DFT results

r2SCAN+rVV10 gives an isolated Co adatom on Ru(0001) with 25% Cu in the top layer (remark: the slab's magnetism may be an artefact; the added element's arrangement is assumed) a nearest-neighbor Ru distance at the saddle point of the minimum-barrier hop of 2.33 Å, a transition-state height above the clean surface's topmost atom, for the lowest-barrier hop of 1.75 Å, a Bader charge at the transition state for the most favourable hop of 0.22 e and an adatom spin moment magnitude (Hirshfeld) at the lowest-barrier hopping saddle point of 2.24 μ_B.